Lu3Pd4 [I4/mmm]
functional: r2SCAN+rVV10
mass per unit volume: 11.98 g cm⁻³
cohesive energy E_c: 5.42 eV atom⁻¹
total DOS at the Fermi energy: 0.455 per eV per atom

Ti2Sn2N [P6_3/mmc]
functional: r²SCAN
mass per unit volume: 6.87 g cm⁻³
cohesive energy E_c: 4.98 eV atom⁻¹
total DOS at the Fermi energy: 0.60 per eV per atom

TbFeSi [P4/nmm]
functional: r²SCAN
mass per unit volume: 7.37 g cm⁻³
E_compound − E_competing phases: 53 meV per atom
total DOS at the Fermi energy: 0.77 per eV per atom

CsTi9In2Bi5 [Amm2]
functional: r2SCAN+rVV10
mass per unit volume: 7.26 g cm⁻³
E_compound − E_competing phases: 88 meV per atom
cohesive energy E_c: 3.93 eV atom⁻¹
total DOS at the Fermi energy: 0.67 per eV per atom

KAgGaAlO4 [Pc]
functional: r²SCAN
mass per unit volume: 4.58 g cm⁻³
E_compound − E_competing phases: 67 meV per atom
cohesive energy E_c: 4.74 eV atom⁻¹

B2 RuAl [Pm-3m]
functional: GGA-PBEsol
mass per unit volume: 8.07 g cm⁻³
E_compound − E_competing phases: -68 meV per atom
total DOS at the Fermi energy: 0.79 per eV per atom
measured: density 7.87 g/cm³ (CsCl type (B2), theoretical density)

KAlTe2 [I-42d]
functional: r2SCAN+rVV10
mass per unit volume: 3.79 g cm⁻³
E_compound − E_competing phases: 48 meV per atom
cohesive energy E_c: 3.32 eV atom⁻¹

Fe3Co4Zn [P4/mmm]
functional: r²SCAN
mass per unit volume: 8.58 g cm⁻³
E_compound − E_competing phases: 29 meV per atom
cohesive energy E_c: 4.45 eV atom⁻¹
total DOS at the Fermi energy: 0.61 per eV per atom

CuGaGeTe4 [I-4]
functional: r2SCAN+rVV10
mass per unit volume: 5.80 g cm⁻³
E_compound − E_competing phases: -1 meV per atom
cohesive energy E_c: 3.24 eV atom⁻¹

GaSbO4 [P2_12_12]
functional: r2SCAN+rVV10
mass per unit volume: 6.72 g cm⁻³
E_compound − E_competing phases: 15 meV per atom
cohesive energy E_c: 4.73 eV atom⁻¹
measured: GaSbO4 (tetragonal, P42/mnm): density 6.57 g/cm³

Mg2SeS [P-6m2]
functional: r²SCAN
mass per unit volume: 3.49 g cm⁻³
E_compound − E_competing phases: 44 meV per atom
cohesive energy E_c: 3.76 eV atom⁻¹

Na5ErMo4O16 [I4_1/a]
functional: r²SCAN
mass per unit volume: 4.22 g cm⁻³
E_compound − E_competing phases: -4 meV per atom

Fe3Pd8 [C2/m]
functional: r²SCAN
mass per unit volume: 10.73 g cm⁻³
E_compound − E_competing phases: 7 meV per atom
cohesive energy E_c: 4.41 eV atom⁻¹
total DOS at the Fermi energy: 0.49 per eV per atom

Hg11Te13 [P-42m], no spin
functional: r2SCAN+rVV10
mass per unit volume: 7.49 g cm⁻³
cohesive energy E_c: 1.75 eV atom⁻¹
total DOS at the Fermi energy: 0.375 per eV per atom

BaUPt2 [Pmmn]
functional: r²SCAN
mass per unit volume: 11.99 g cm⁻³
E_compound − E_competing phases: 41 meV per atom
cohesive energy E_c: 5.54 eV atom⁻¹
total DOS at the Fermi energy: 0.86 per eV per atom

NaAgAu2Ti2O6 [Cmcm]
functional: r²SCAN
mass per unit volume: 7.70 g cm⁻³
E_compound − E_competing phases: 14 meV per atom
cohesive energy E_c: 5.08 eV atom⁻¹